monoclinic CoPdHf3Si4 (space group Cm, monoclinic); DFT-LDA (remark: doubtful: it includes the strain energy of another functional's geometry); Co2Hf3Si4–Pd2Hf3Si4 mixing energy (C2/m endmembers as reference) 19.03 meV per atom